DFT results

When tetrakis(dimethylamido)hafnium adsorbed on a full inhibitor layer of octylphosphonic acid (bound by OctPO3H2 + OH* → PC8H18O3* + H2O; 4.1 per nm²) on amorphous SiO2 with 4.1 OH per nm² (1.45 nm² cell) is calculated with transition-state theory on HSE06-D3(BJ)//r2SCAN+rVV10 (remark: not checked against measurements; one patch of a glass that a learned potential made; the slab has a lower form; with estimated vibrations), the log10 of the rate constant of molecular desorption in s⁻¹ (150 °C) is 11.7.
When tetrakis(dimethylamido)hafnium adsorbed on a full inhibitor layer of p-toluidine (bound by toluidine + OH* → C7H8N* + H2O; 4.2 per nm²), less one molecule per cell, on OH-terminated amorphous HfO2 (6.7 OH nm⁻²) (1.19 nm² cell) is calculated with transition-state theory on rev-vdW-DF2//r2SCAN+rVV10 (remark: not checked against measurements; one patch of a glass that a learned potential made; with estimated vibrations), the log10 of the rate constant of molecular desorption in s⁻¹ (150 °C) is 11.7.
We ran transition-state theory on rev-vdW-DF2//r2SCAN+rVV10 on dimethylbis(methylcyclopentadienyl)hafnium adsorbed on a full inhibitor layer of aniline (bound by aniline → C6H6N* + ½ H2; 5.4 per nm²), less one molecule per cell, on pristine Cu(111) (1.48 nm² cell) (remark: not checked against measurements; with estimated vibrations) and found that its log10 of the rate constant of molecular desorption in s⁻¹ (150 °C) is 12.4.
When (cyclopentadienyl)indium adsorbed on a full inhibitor layer of aniline (bound by aniline → C6H6N* + ½ H2; 4.5 per nm²) on clean (100) surface of TiN (1.78 nm² cell) is calculated with transition-state theory on optB88-vdW//r2SCAN+rVV10 (remark: not checked against measurements; its electronic state is in doubt; with estimated vibrations), the log10 of the rate constant of molecular desorption in s⁻¹ (150 °C) is 12.9.
When tricarbonyl(trimethylenemethane)ruthenium adsorbed on a full inhibitor layer of imidazole (bound by imidazole → C3H3N2* + ½ H2; 4.4 per nm²) on pristine Ru(0001) (1.57 nm² cell) is calculated with transition-state theory on rev-vdW-DF2//r2SCAN+rVV10 (remark: not checked against measurements; with estimated vibrations), the log10 of the rate constant of molecular desorption in s⁻¹ (150 °C) is 12.0.
When tetrakis(dimethylamido)hafnium adsorbed on a full inhibitor layer of diethyl disulfide (bound by Et2S2 → 2 C2H5S*; 2.7 per nm²) on bare W(110) (1.48 nm² cell) is calculated with transition-state theory on optB88-vdW//r2SCAN+rVV10 (remark: not checked against measurements; with estimated vibrations), the log10 of the rate constant of molecular desorption in s⁻¹ (150 °C) is 9.2, the log10 of the rate constant of molecular desorption in s⁻¹ (250 °C) is 11.1 and the log10 of the rate constant of molecular desorption in s⁻¹ (350 °C) is 12.4.